Calculated properties

Crystal, Symmetry, Theory, Result
monoclinic Ti4CoNiP2, "Pm, No. 6", DFT (r2SCAN), mean Bader basin volume (Ti) 10.2 Å³; mean Bader basin volume (Co) 16.2 Å³; mean Bader basin volume (Ni) 16.2 Å³; mean Bader basin volume (P) 18.8 Å³
orthorhombic chromium(III) phosphide, "Pnma, No. 62", DFT (r2SCAN), mean Bader basin volume (Cr) 9.9 Å³; mean Bader basin volume (P) 18.0 Å³